{"compound": "PtSn3S4Se4", "space_group": "Pm", "system": "neutral O interstitial defect (O_i), 24-atom supercell", "method": "DD-r2SCANH", "calculated maximum gap around the Fermi energy [eV]": 1.403, "calculated energy gap between occupied and unoccupied states [eV]": 1.403}
{"compound": "Sn4Pd2Sb(0001) surface", "space_group": "R-3m", "system": "9.5 Å slab", "method": "PBEsol", "workfunction [eV]": 4.20}
{"compound": "CdKRbO2(110) surface", "space_group": "I4mm", "system": "11.3 Å slab", "method": "r²SCAN", "E_vac − E_CBM [eV]": 2.03}
{"compound": "ordered InP0.4Sb0.6", "space_group": "Immm", "method": "SevenNet-l3i5 (machine-learned potential)", "average volume per atom [A^3/atom]": 25.8}
{"compound": "PbCaBa", "space_group": "Pnma", "method": "r²SCAN", "cell length a [Å]": 8.951, "b lattice parameter [Å]": 5.356, "unit cell dimension c [Å]": 9.744, "calculated density [g/cm^3]": 5.468, "average nearest-neighbor distance [Å]": 3.394, "minimum distance between any two atoms [Å]": 3.279}
{"compound": "AuZn5", "space_group": "P21/m", "system": "(010) surface, 4.0 Å film", "method": "HSE06", "average DOS within approximately ±0.2 eV of the Fermi level [states/eV per atom]": 0.378}
{"compound": "ordered Sn0.75Ge0.25O2", "space_group": "Immm", "method": "HSE06", "average volume per atom [A^3/atom]": 11.3}
{"compound": "TiV2C2", "space_group": "R-3m", "system": "(11-20) surface, 5.9 Å film", "method": "HSE03", "calculated band-gap energy [eV]": 0.00}
{"compound": "Sn2NbHfS8", "space_group": "Pm", "system": "2D form, layer number N = 1", "method": "r2SCAN+D3(BJ)", "cleavage energy [J/m2]": 0.33}
{"compound": "A15 Mo3Ge", "space_group": "Pm-3n", "system": "Pd substituting for Ge, 1 in 8", "method": "PBEsol", "ΔE_sub [eV]": 0.74}
{"compound": "Hg4Au3AgSeS3", "space_group": "P1", "method": "r²SCAN", "remark": "doubtful: it relaxed to a cell whose proportions differ from the given one's by over 8%", "average volume per atom [A^3/atom]": 25.3}
{"compound": "PdHf2Si2", "space_group": "Immm", "method": "PBEsol", "remark": "without LO-TO splitting", "highest optical phonon frequency at Γ [1/cm]": 465}